## Hf4N in Cmmm, No. 65
HSE06 results
computed band gap Eg: 0.00 eV

## TiSnSSe3 in Cm, No. 8, sheet, 1L nanosheet
SG4 results
remark: doubtful: it includes the strain energy of another functional's geometry
ΔHf: -0.71 eV/atom

## Br2ICl in C2/m, No. 12
PBEsol+D3(BJ) results
remark: doubtful: it includes the strain energy of another functional's geometry
ΔHf: -0.46 eV/atom

## ordered Sn0.25Ge0.625Si0.125 in Pm, No. 6, tin-site arsenic (next to 2 Ge and 2 Si), doped with 12.5% arsenic
HSE06 results
mean density of states in a window of roughly ±0.4 eV centred on EF: 0.159 states/eV per atom

## ZrTaNi4Si4 in Cmmm, No. 65
HSE06 results
average volume per atom: 13.0 Å³ per atom

## Co2IrNi3GeSi5 in Pmm2, No. 25
MACE-MPA-0 (machine-learned potential) results
average volume per atom: 12.1 Å³ per atom

## Y2Rh3Cu in R-3m, No. 166, copper-site silver, 1-in-4 replacement
PBEsol results
mean density of states in a window of roughly ±0.4 eV centred on EF: 0.754 states/eV per atom

## (010)-oriented Sr2IrGa2 surface in C2/m, No. 12, 6.5 Å thin film
PBEsol results
mean distance to the closest neighbouring atom: 2.679 Å
distance between the top and bottom atomic planes of the slab: 5.138 Å
shortest interatomic distance: 2.417 Å

## (001)-oriented NbAu2 surface in Cmcm, No. 63, 12.0 Å thin film
HSE06 results
work function: 4.91 eV

## (110)-oriented Au2Ag8In surface in C2/m, No. 12, 7.9 Å thin film
r²SCAN results
mean distance to the closest neighbouring atom: 2.814 Å
distance between the top and bottom atomic planes of the slab: 7.232 Å
shortest interatomic distance: 2.756 Å

## SrFeN2, (110) film, roughly 9 angstroms thick, using the ordered phase's crystallographic axes, outermost nitrogen atoms replaced by phosphorus
HSE06 results
mean density of states in a window of roughly ±0.2 eV centred on EF: 0.278 states/eV per atom

## Ti4AgAl5 in P4/mmm, No. 123
PET-MAD-S 1.6 (machine-learned potential) results
ΔHf: -0.38 eV/atom

## MnRuFeGa in R3m, No. 160
PBEsol+DMFT results
highest long-lived on-site d-electron moment in the paramagnetic (PM) phase: 2.684 Bohr magnetons
maximum equal-time d-shell moment: 3.045 Bohr magnetons

## BaHfSe3 in P-1, No. 2
r²SCAN results
ΔHf: -1.90 eV/atom

## (100)-oriented KRh2As2 surface in I4/mmm, No. 139, 7.9 Å thin film
PBEsol results
work function: 4.13 eV

## NaInSe2 in R-3m, (11-20) surface, 7.9 Å film
r²SCAN results
ionization potential: 5.67 eV

## SrAl4O7 in C2/c, No. 15, strontium-site silver, 1-in-4 replacement
r²SCAN results
energy of substitution: 8.06 eV

## SrMnTeO6 in P312, neutral O vacancy, 27-atom cell
r²SCAN results
average outward displacement of the defect's nearest neighbors: -0.023 Å
max. displacement of host atoms: 0.174 Å

## CrPd4 in I4/m, No. 87
HSE06 results
remark: not the ground state; doubtful: it includes the strain energy of another functional's geometry
ΔHf: -0.20 eV/atom

## (10-10)-oriented Zr3RhGa5 surface in P-62m, No. 189, 5.7 Å thin film
HISS results
mean density of states in a window of roughly ±0.2 eV centred on EF: 0.475 states/eV per atom

## CsCuBr3 in I4/mmm
PET-OMat-S (machine-learned potential) results
VRH shear modulus G: 4.64 GPa
aggregate Young's modulus Y (VRH): 12.14 GPa
single-crystal elastic constant C11: 22.06 GPa
single-crystal elastic constant C12: 7.39 GPa
single-crystal elastic constant C13: 4.62 GPa
single-crystal elastic constant C33: 18.22 GPa

## Si6Ge5C in P31m, No. 157
r²SCAN results
average volume per atom: 19.0 Å³ per atom

## ordered Bi3Sb2Se0.5S0.5 in C2/m, No. 12
optB88-vdW results
mean density of states in a window of roughly ±0.4 eV centred on EF: 0.496 states/eV per atom

## (11-20)-oriented HfNbWC3 surface in P3m1, No. 156, 9.5 Å thin film
r2SCAN+D3(BJ) results
mean density of states in a window of roughly ±0.2 eV centred on EF: 0.332 states/eV per atom